harmonic transition-state theory on rev-vdW-DF2 gives the reaction MoH((CH3)3CN)2Cl* + H* → Mo((CH3)3CN)2Cl* + H2* on Mo(110) (remark: this method missed its lab check on barriers; a ligand is bound by another atom than usual; probably too high; only an estimate, as no saddle converged; further bonds break past the saddle) a log10 of the forward reaction rate per site in s⁻¹ at unit coverages and 200 °C of -0.8, a log10 of the forward reaction rate per site in s⁻¹ at unit coverages and 300 °C of 2.0 and a log10 of the forward reaction rate per site in s⁻¹ at unit coverages and 400 °C of 4.0.

r2SCAN gives Si migration by the interstitial mechanism in C (space group Fd-3m) (path: the lowest for long-range travel, charge 0) (remark: a change of spin could lower the barrier; this method missed its lab check) a migration energy E$_{m}$ at ΔV/V$_{0}$ = -1.5% (hydrostatic) of 6.545 eV, a migration energy E$_{m}$ at ΔV/V$_{0}$ = +1.5% (hydrostatic) of 6.683 eV, an E$_{m}$ at -2% biaxial (001) in-plane strain, most favourable orientation of 7.071 eV, an E$_{m}$ at +2% biaxial (001) in-plane strain, most favourable orientation of 7.034 eV, an activation energy for migration in the most favorable orientation, uniaxially stressed along [110] to -1% strain of 6.512 eV and an activation energy for migration in the most favorable orientation, uniaxially stressed along [110] to +1% strain of 6.517 eV.

r2SCAN+rVV10 predicts that the band of the umbrella of CH3 bonded to Si (2 modes per cell) at the reacting site after the step O-H* + SiMe2(NMe2)2 → O-SiMe2(NMe2)* + HNMe2 on hydroxylated monoclinic HfO2(-111), with 2.3 terminal OH and 2.3 bridging OH per nm² (1.3 nm² cell) (remark: such values missed their lab check in r2SCAN+rVV10; the product may have lower forms) has an intensity-weighted mean harmonic frequency of 1260 1/cm and a harmonic freq. (deuterated, H → D) of 1003 1/cm.

RPBE on r2SCAN geometries gives Ti$_{i}$ migration in MoN (space group Pnma) (a > c > b) (remark: not checked against measurements; the perfect host can distort, which makes this less sure) an energy barrier for migration parallel to [100] of 1.42 eV, an activation energy for migration in three dimensions of 2.14 eV and a dissolution energy of Ti at the rate-limiting saddle point (reference: bulk titanium) of 6.66 eV.

r2SCAN predicts that a Ga atom (bonded to 4 O; 3.49 Å from the defect) at an O vacancy holding one H (charge -1; as H on metal; the missing O was bonded to 1 In and 3 Zn; nearest metals Zn at 1.6 Å, Zn at 1.8 Å, In at 2.0 Å, Zn at 2.1 Å and Zn at 3.5 Å) in a-InGaZnO (In:Ga:Zn = 1:1:4) (remark: not checked against measurements; a learned potential made the glass; it may ionize in a larger cell; metals trap two of the electrons, and in HSE06 such forms are almost never as stable as charge +1; without the cell's charged background, about 0.2 eV higher per unit of positive charge; with the core hole its sign may differ) has an initial-state gallium 1s core-electron binding energy minus its mean value in the film without defects of 0.15 eV and a change in the atom's initial-state Ga 1s binding energy on introducing the defect of -0.05 eV.

transition-state theory with Eckart tunneling on PBE0-D3(BJ)//ωB97X-D3(BJ) gives the ligand redistribution Ga(C$_{2}$H$_{5}$)$_{3}$(g) + Si$_{2}$H$_{6}$(g) → GaH(C$_{2}$H$_{5}$)$_{2}$(g) + CH$_{3}$CH$_{2}$SiH$_{2}$SiH$_{3}$(g) (remark: not checked against measurements) a log10 k at 100 °C (high-pressure limit, k in cm³ molecule⁻¹ s⁻¹) of -28.5, a log10 k at 200 °C (high-pressure limit, k in cm³ molecule⁻¹ s⁻¹) of -25.7, a log10 k at 300 °C (high-pressure limit, k in cm³ molecule⁻¹ s⁻¹) of -23.8 and a log10 k at 400 °C (high-pressure limit, k in cm³ molecule⁻¹ s⁻¹) of -22.5.

HSE06 predicts that an a-Ta$_{2}$O$_{5}$ dielectric layer contacted on both sides by TiN(001) (interface-1) (remark: one small model of the interface; this method failed its lab check on electron barriers) has a hole injection barrier from the electrode Fermi level into the oxide valence band of 4.25 eV.

RPBE on r2SCAN+rVV10 geometries gives one Sb atom on unsupported monolayer h-BN with a hole formed by removing one N and its three neighbours, its 6 rim atoms replaced with O (remark: not checked against measurements; assumes that the spin changes freely) an out-of-plane migration barrier through the layer from the landing site of 2.84 eV.

LDA predicts that polar orthorhombic (Pca21) ZrO$_{2}$ with Yb on 6.25% of the cation sites and compensating vacancies on 1.56% of the O sites (cell and ions relaxed to zero stress, single Zr$_{30}$Yb$_{2}$O$_{63}$ SQS cell, single-domain state, 1 along the long axis, 3 along P measured from the fluorite phase) (remark: not checked against measurements) has an e$_{33}$ of -1.57 C/m2, an e$_{31}$ of -0.72 C/m2, an e$_{32}$ of -1.58 C/m2, an e$_{15}$ of -0.08 C/m2 and an e$_{24}$ of 0.77 C/m2.

ωB97M-V//ωB97X-D3(BJ) gives the gas-phase release of a singly charged fluorine cation from SrF$_{2}$⁺ to form SrF (remark: not checked against measurements) a 0 K dissociation energy of 12.99 eV.

r2SCAN gives an O atom (bonded to 4 In; 3.68 Å from the defect) at interstitial H (charge -1; as a hydroxyl; nearest metals In at 2.7 Å, In at 2.8 Å, In at 2.9 Å, Ga at 2.9 Å and Zn at 3.1 Å) in a-InGaZnO (In:Ga:Zn = 3:1:1) (remark: such values missed their lab check; a learned potential made the glass; it may ionize in a larger cell; metals trap two of the electrons, and in HSE06 such forms are almost never as stable as charge +1; includes a lasting rearrangement of the glass) a C_Q(¹⁷O) of 2.83 MHz and an EFG tensor asymmetry of 0.02.

RPBE-D3(0) on r2SCAN+rVV10 geometries predicts that one Ne atom on free-standing graphene with a six-atom hole (one ring) whose 6 rim atoms each carry one H (remark: r2SCAN+rVV10 missed its lab check on the few such cases measured; partly strain, at r2SCAN+rVV10's lattice constant) has a transition-state energy E$_{TS}$ for crossing the membrane, relative to the free gas of 0.77 eV and a diffusion barrier through the sheet, starting from the physisorption site of 0.82 eV.

r2SCAN on HSE06 geometries predicts that C on Si's site next to C on Si's site in β-Si3N4 (space group P63/m) (charge +1, spin 1/2, about Cs symmetry, nucleus: Si with 4 N at 1.73 to 1.79 Å, 1.79 Å from the atom with the most spin) has a spin-up minus spin-down electron count in the atom's Voronoi cell of 0.002 electrons.

r2SCAN predicts that Al replacing Sc at the coincidence interface between Al$_{3}$Sc(111) and Ru(0001) (a single antisite atom per 0.87 nm², 3:13 in-plane cell ratio, misoriented by 16.1°, Ru strained 2.7%/2.7%) (remark: not checked against measurements; an idealized interface, with no sites tried inside the Ru) has a ΔE$_{seg}$ for the lowest-energy segregation site, bulk Al$_{3}$Sc substitutional reference (negative = attractive) of -1.48 eV.

ωB97M-V//ωB97X-D3(BJ) predicts that the reaction AsCl$_{2}$Br⁺(g) → AsCl$_{2}$⁺(g) + Br(g) (remark: not checked against measurements) has a 0 K dissociation energy of 0.95 eV.

LAK ΔSCF on r2SCAN geometries predicts that an O atom (neighbours Ga at 1.89 Å (which has 5 O), Zn at 2.05 Å (4 O), Zn at 2.10 Å (5 O), In at 2.19 Å (4 O)) in amorphous InGaZnO$_{4}$ cooled from the melt at 3 K/ps (pristine structure from quench run 7) (remark: not checked against measurements; a learned potential made the glass) has a core-electron binding energy shift ΔCEBE of O 1s from the O mean in the defect-free film of -0.05 eV.

HSE06 (partly with r2SCAN force constants) + T-matrix and Boltzmann transport predicts that Te on C's site in 3C-SiC (space group F-43m) (charge +2, no free-carrier scattering) (remark: the same calculation in r2SCAN missed its lab check on dopants that give free carriers; the defect's scattering is probably a little low; may not be converged in the phonon mesh) has a phonon thermal conductivity at room temperature and a defect density of 1 × 10¹⁷ cm⁻³ of 534 W/m-K, a lattice component of the thermal conductivity at room temperature with 1 × 10¹⁸ defects per cm³ of 498 W/m-K, a κ$_{L}$ at room temperature with 1 × 10¹⁹ defects/cm³ of 381 W/m-K and a lattice thermal conductivity at room temperature for a defect concentration of 1 × 10²⁰ cm⁻³ of 179 W/m-K.

r2SCAN+rVV10//rev-vdW-DF2 gives the decomposition of adsorbed CH$_{2}$C to adsorbed CH$_{2}$ and adsorbed atomic carbon over the Ni-terminated (100) surface of δ-Ni$_{2}$Si (lattice constants b < a < c) (remark: the same calculation in rev-vdW-DF2 missed its lab check) an activation energy from the adsorbed reactant of 1.62 eV.

harmonic transition-state theory on optB88-vdW//rev-vdW-DF2 gives the conversion of NH$_{3}$* and F* to NH$_{2}$* and HF* on the mixed Mo–N termination of β-Mo$_{2}$N(001) (remark: the same calculation in rev-vdW-DF2 missed its lab check on barriers) a common logarithm of the rate constant of the back reaction in s⁻¹ per site, at 300 °C and unit coverages of 11.6.

r2SCAN with HSE06 band edges predicts that a Ni$_{Al}$ center in yttrium aluminum garnet (Y$_{3}$Al$_{5}$O$_{12}$) (Wyckoff 16a site, 6-fold coordinated by O, mean neighbour distance 1.92 Å) (remark: such peaks were too low in GaN; this method missed its lab check on levels) has a luminescence band maximum for radiative capture of an electron by the defect with charge 0 of 2.40 eV.

RPBE//rev-vdW-DF2 predicts that the reaction Pt(CH3)2* → Pt(CH3)* + CH3* on Pt(111) (remark: this method puts whole depositions too far uphill) has a reaction energy at infinite separation of the adsorbed species of 0.06 eV.

r2SCAN-D4/SMD//B3LYP-D4 predicts that HF-assisted hydrolysis of the Si–O bond in the SiO$_{2}$ cluster model Si(OSiH$_{3}$)(OH)$_{2}$-OSiH$_{3}$ in aqueous solution (explicit solvation by 3 further H2O, 1 mol dm⁻³ etchant, associative mechanism as an alternative to the lowest route found) (remark: this method missed its lab check) has a ΔG‡ at 25 °C (maximum rise in G from the reactants or any prior minimum) of 83.1 kJ/mol.

r2SCAN ΔSCF on r2SCAN+rVV10 geometries gives a C atom (in C2H5Zn; bonded to 2 H, C and Zn) of reacted ZnEt2 (split into C2H5Zn (on O) and C2H5 (on Al)) on pristine α-Al$_{2}$O$_{3}$(0001) (adsorbed at a surface density of 0.73 × 10¹⁴ per cm²) (remark: its lab check passed, but had no case like this; other products may be lower) a binding energy E$_{b}$ of the carbon 1s level with respect to the vacuum level of the surface without adsorbates (calibrated to one measured line) of 288.81 eV.

r2SCAN-D4/SMD//B3LYP-D4 predicts that the aqueous reaction NH2OH + Si(OH)(NH2)2(NHSiH3) → Si(OH)(NH2)2(ONH2) + SiH3(NH2) (undissociated molecules at 1 mol/L in pure water, no explicit solvent) (remark: checked against only a few measurements) has a ΔG of reaction (25 °C) of -29.0 kJ/mol.

r2SCAN with semicore states predicts that an O atom (bonded to 3 Ga at 1.83 to 2.15 Å) in a-InGaZnO (In:Ga:Zn = 1:4:1) (pristine structure from quench run 2) (remark: such values missed their lab check; a learned potential made the glass) has a C_Q(¹⁷O) of 4.56 MHz.

r2SCAN+rVV10//rev-vdW-DF2 predicts that the cyclo-CH$_{2}$CH$_{2}$CH$_{2}$CH$_{2}$CH adsorption structure on RhAl(110) with Al/Rh surface termination (remark: the same calculation in rev-vdW-DF2 missed its lab check) has a formation energy referenced to gas-phase CH$_{4}$ and H$_{2}$ of 4.22 eV.

scalar-relativistic r2SCAN gives a single gas-phase pair of neutral Na and Pb atoms (Na → Pb (at rest), vs. E$_{lab}$, classical scattering on the repulsive part of V(r), lowest state found) (remark: not checked against measurements) a nuclear stopping cross section per target atom at a projectile energy of 111 eV of 79.4 eV Å², a nuclear stopping cross section per target atom at a projectile energy of 333 eV of 144 eV Å², a nuclear stopping cross section per target atom at a projectile energy of 1111 eV of 244 eV Å² and a nuclear stopping cross section per target atom at a projectile energy of 3333 eV of 363 eV Å².

ωB97M-V//ωB97X-D3(BJ) predicts that the gas-phase ion-pair formation e⁻ + GeMe2Br2 → GeMeBr2⁻ + CH3⁺ + e⁻ (remark: not checked against measurements) has a thermodynamic threshold (T = 0 K) of 10.01 eV.

scalar-relativistic r2SCAN gives a single gas-phase pair of neutral Zr and In atoms (lowest unrestricted SCF solution located) a number of excess majority-spin electrons at a distance of 2.2 Å of 5, a number of excess majority-spin electrons at a distance of 2.4 Å of 5 and a number of excess majority-spin electrons at a distance of 2.6 Å of 5.

PBE0-D3(BJ)//ωB97X-D3(BJ) gives the gas-phase dissociative electron attachment e⁻ + ClO3F → ClO2F⁻ (much stretched) + O (remark: not checked against measurements) a thermodynamic threshold (T = 0 K) of -0.10 eV.

r2SCAN gives the O-site F dopant in amorphous InGaZnO (In/Ga/Zn = 2/1/3) (charge +1, as a fluoride ion, with F bonded to In at 2.11 Å, In at 2.42 Å, Zn at 2.42 Å, In at 2.44 Å) (remark: a learned potential made the glass) a highest local vibrational mode frequency of the defect (harmonic, frozen host) of 432 1/cm and a Bader charge on that F atom of -0.80 e.

scalar-relativistic Hartree-Fock gives an isolated pair of neutral B and Ar atoms (lowest electronic state found, relative to the separate atoms) (remark: not checked against measurements) a pair potential V(r) at r = 1.3 Å of 9.037 eV, a pair potential V(r) at r = 1.4 Å of 6.416 eV, a pair potential V(r) at r = 1.5 Å of 4.760 eV, a pair potential V(r) at r = 1.6 Å of 3.647 eV, a pair potential V(r) at r = 1.8 Å of 2.282 eV and a pair potential V(r) at r = 2 Å of 1.455 eV.